Computed values

crystal & symmetry & method & energy of mixing from Ga3AlN4 and In3AlN4 in the Cm structure [meV/atom] \\
\hline
monoclinic Al1 Ga1 In2 N4 & #8 & PBEsol & 24.94 \\